Simulation summary

Within r²SCAN+rVV10, Ba-substituted rocksalt CaO (4 Ba_Ca per 16-f.u. cell) (SQS, no configurational averaging, zero stress, space group: P1) (remark: not checked against measurements) is found to have an O contribution to the valence band maximum of 0.84, a Ba contribution to the valence band maximum of 0.14, a Ca character of the CBM of 0.67, a Ba character of the CBM of 0.27 and an O character of the CBM of 0.06.
Within r²SCAN+rVV10, perovskite SrHfO3 with 4 Sn for Hf in 8 formula units (one quasi-random cell, stress-free, space group P-1) (remark: not checked against measurements) is found to have an O contribution to the valence band maximum of 0.95, an O character of the CBM of 0.39, a Sn character of the CBM of 0.33, a Hf character of the CBM of 0.23 and a Sr character of the CBM of 0.06.
perovskite CaTiO3 with 1 In for Ti and 1 F for O in 8 formula units (lowest arrangement found, stress-free, space group P1) was studied in r²SCAN+rVV10 (remark: not checked against measurements), where its O contribution to the valence band maximum equals 0.87, its In contribution to the valence band maximum equals 0.08 and its Ti character of the CBM equals 0.95.
Within r²SCAN+rVV10, perovskite-type BaTiO3 in which strontium replaces 2 of the barium atoms and zirconium replaces 2 of the titanium atoms in 8 formula units (Cm (No. 8), one SQS, σij = 0) (remark: not checked against measurements) is found to have an O contribution to the valence band maximum of 0.99, a Ti character of the CBM of 0.82, a Zr character of the CBM of 0.09 and an O character of the CBM of 0.06.
Within r²SCAN+rVV10, perovskite BaZrO3 with 1 Zn for Zr and 2 Ta for Zr in 8 formula units (lowest arrangement found, stress-free, space group P4/mmm) (remark: not checked against measurements; its symmetry isn't settled) is found to have an O contribution to the valence band maximum of 0.75, a Zn contribution to the valence band maximum of 0.21, a Zr character of the CBM of 0.52, a Ta character of the CBM of 0.39 and an O character of the CBM of 0.06.
(La, Na) co-doped SrHfO3 perovskite (1 La and 1 Na on Sr sites per 8 f.u.) (lowest in energy of the configurations tested, no applied stress, space group Pm) was studied in r²SCAN+rVV10 (remark: not checked against measurements), where its O contribution to the valence band maximum equals 0.94, its Hf character of the CBM equals 0.78, its Sr character of the CBM equals 0.09, its O character of the CBM equals 0.07 and its La character of the CBM equals 0.05.